Calculated properties

* TaIr5 (#65): HSE06 theoretical electronic band gap 0.00 eV
* In4SbBi3 (#215): WC theoretical electronic band gap 0.00 eV
* Cs2Fe4Se3S (Amm2): GAM atomic volume 21.9 A^3/atom
* LaPtSn2Si (#107): r2SCAN DOS within ~0.2 eV of E_F 0.263 states/eV per atom
* Bi4SeTe5 (#166), -0.8% uniaxial strain along [1-100]: r²SCAN+rVV10 average transverse strain 0.276 %
* HfRu2In (#225): LDA (remark: without LO-TO splitting) highest-frequency Γ mode without LO–TO splitting 197 cm-1
* YSc4InN6 (#164): r2SCAN direction-averaged hole mass m_h (harmonic mean) 0.409 m0, polycrystalline shear modulus in the Voigt-Reuss-Hill approximation 136.7 GPa, VRH-averaged elastic modulus E 333.5 GPa, elastic stiffness constant C11 397.1 GPa, elastic stiffness constant C12 106.3 GPa
* Sn2SiGeO8 (I-4m2): r²SCAN+D3(BJ)-ATM atomic volume 10.9 A^3/atom
* Al2Pt (#140): r2SCAN DOS within ~0.4 eV of E_F 0.365 states/eV per atom, free-carrier plasma energy averaged over all directions 7.193 eV, Drude ħω_p (ab-plane component) 7.747 eV, c-axis unscreened plasma energy 5.932 eV, ρ × λ (directional average) 9.285 10⁻¹⁶ Ω m², in-plane ρλ product 8.231 10⁻¹⁶ Ω m²
* ScInSe2O6F2 (Pm): SevenNet-0 (machine-learned potential) (remark: doubtful: the cell is unstable against strain in DFT) bulk modulus B_0 68 GPa
* Sc4LiCu (#65): PBEsol lowest zone-centre optic mode frequency (negative when imaginary) 103.3 cm-1
* MgHgZn2Te4 (P3m1), -2% biaxial strain in the (0001) plane: r2SCAN theoretical electronic band gap 0.89 eV
* TiWP2 (P-3m1): HISS (remark: without LO-TO splitting) highest-frequency Γ mode without LO–TO splitting 441 cm-1
* Ge2Sn (#44): PBEsol atomic volume 26.6 A^3/atom
* Al4CO4 (I-4): PBEsol bulk modulus B_0 124 GPa
* KAg2PSe4 (#121): CAM-B3LYP+SOC theoretical minimum direct band gap 4.926 eV